formula & space group & case & functional & remark & E$_{vac}$ − E$_{VBM}$ [eV] & experiment \\
\hline
(001)-oriented monoclinic ordered Zr$_{0.5}$Hf$_{0.5}$O$_{2}$ surface & P2/c & 10.6-Å-thick slab & HSE06@PBE & - & 7.14 & - \\
lithium telluride (Li$_{2}$Te) & - & (111) slab, thickness ~11 Å, Na replacing the outermost Li atoms & PW91+U & - & 2.79 & - \\
Pb3SSeTe & P3m1 & (11-20) surface, 6.6 Å film & DFT-PBE & - & 4.64 & - \\
(010)-oriented monoclinic ordered Sc$_{0.5}$Al$_{0.5}$N surface & Cm & 15.2-Å-thick slab & DFT-r2SCAN & - & 4.57 & - \\
(10$\bar{1}$0)-oriented wurtzite boron phosphide surface & - & 13.9-Å-thick slab & DFT-r2SCAN & - & 5.11 & - \\
(010)-oriented monoclinic zirconia surface & P2$_{1}$/c & 7.8-Å-thick slab & PBE0@PBE & - & 5.13 & - \\
rhombohedral copper aluminum ditelluride (CuAlTe$_{2}$) & R$\bar{3}$m & (11$\bar{2}$0)-oriented surface, 4.0-Å-thick slab & DFT-PBEsol & - & 5.24 & - \\
ZnSiCS & - & (11$\bar{2}$0) slab, ≈8-Å-thick layer with the outermost S substituted by O, indices in the ordered crystal's lattice basis & DFT-PBE & - & 4.49 & - \\
beta-gallium(II) sulfide & P6$_{3}$/mmc & 2D form, 4L & revPBE+D3(BJ) & - & 5.65 & GaS (P63/mmc): ionisation energy 6.5 eV \\
hexagonal MoSSe & P6$_{3}$mc & 2D form, 4L & r²SCAN+rVV10 & doubtful & 3.73 & - \\
1T-SnSe2 & P-3m1 & sheet, 2 layers & HSE06@PBE & - & 6.37 & - \\
Si$_{2}$Ge$_{2}$H & - & 2D form, H → Br in the outermost H layer & DFT-r2SCAN & - & 5.43 & - \\